formula  case  theory  principal ⁷Li hyperfine value (smallest in size) [MHz]  principal ⁷Li hyperfine value (middle in size) [MHz]  principal ⁷Li hyperfine value (largest in size) [MHz]
low quartz (silica)  pair made of zirconium incorporated on the silicon sublattice and a lithium interstitial, charge 0, spin 1/2, about C2 symmetry, nucleus: Li with 4 O at 1.82 to 2.00 Å and 1 Si at 2.59 Å, part of the defect, 2.91 Å from the atom with the most spin  HSE06  8.29  8.91  11.1
magnesium oxide  pair made of lithium incorporated on the magnesium sublattice and nitrogen incorporated on the oxygen sublattice, charge 0, spin 1, about C2v symmetry, nucleus: Li with 5 O at 1.96 to 2.16 Å and 1 N at 2.28 Å, part of the defect, 2.28 Å from the atom with the most spin  HSE06  -2.36  -2.58  4.69
silicon  pair made of a single vacancy and a lithium interstitial, charge +1, spin 1, about C3v symmetry, nucleus: Li with 3 Si at 2.48 to 2.49 Å, part of the defect, 2.48 Å from the atom with the most spin  HSE06  21.0  29.3  29.3